Simulation summary

Within r2SCAN, alpha-Sr₂VO₄ (I4/mmm) (bands: r2scan) is found to have a bandwidth W of the frontier d manifold of 2.47 eV, a maximum hopping amplitude t_max of the frontier d bands of 0.285 eV and a frontier d-level spread of 0.09 eV.
Within r2SCAN, tetragonal MgRu₂O₆ (P4₂/mnm) (bands: r2scan) is found to have a bandwidth W of the frontier d manifold of 2.79 eV, a maximum hopping amplitude t_max of the frontier d bands of 0.397 eV and a frontier d-level spread of 0.49 eV.